Simulation summary

According to DFT-r2SCAN, an O monovacancy close to the am-SiO₂/beta-Ga₂O₃(2̄01) heterointerface (6.1 Å into the β-Ga2O3 from interface 1, at a site bonded to 4 Ga) (remark: one site in one model; a metastable level in HSE06; not converged with the cell's size; the same calculation in HSE06 missed its lab check) has a thermodynamic transition level ε(+2/+1) relative to the β-Ga₂O₃ VBM of 2.85 eV.